| formula | symmetry | case | functional | remark | net magnetic moment μ [μB/atom] |
|---|---|---|---|---|---|
| Nd2CuO4 | I4/mmm, #139 | - | r2SCAN | - | 0.83 |
| beta-Mn2V2O7 | C2/m, #12 | uniaxial [010] strain of +2.4%, laterally clamped | vdW-DF | - | 0.91 |
| CoCu2Sn | P4/mmm, #123 | - | LDA | - | 0.00 |
| VSn2Se6 | P-3m1 | - | vdW-DF-C09 | - | 0.13 |
| Mn2CuCoGe2 | P-6m2 | +1.6% uniaxial strain along [1-100] | PBE | - | 1.01 |
| hexagonal FeNiGe | - | - | PBE | not the ground state | 0.71 |
| stannite Cu2FeSnS4 | - | +4.5% [110] uniaxial strain | WC | - | 0.49 |
| La2NiS4 | I4/mmm, #139 | -1% [001] uniaxial strain | PBE | - | 0.15 |